DFT results

[DFT-HSE06] Ga₈PAs₇ (Cm, No. 8), silicon substitutional on gallium (Si_Ga) (site 2 of 8), 1/16 substitution: theoretical widest gap near the Fermi level = 1.117 eV, theoretical gap between filled and empty levels = 0.000 eV
[TPSSh] W2Mo2STe7 (P3m1): theoretical widest gap near the Fermi level = 0.583 eV, theoretical gap between filled and empty levels = 0.583 eV
[DFT-HSE06] Sc₇NiI₁₂ (R3̄, No. 148) (remark: doubtful): theoretical widest gap near the Fermi level = 1.042 eV
[r2SCAN+D3(BJ)-ATM] Ruddlesden-Popper Ba2SnO4 (I4/mmm), Re substituting for Sn, 1 in 5: theoretical widest gap near the Fermi level = 1.975 eV, theoretical gap between filled and empty levels = 1.547 eV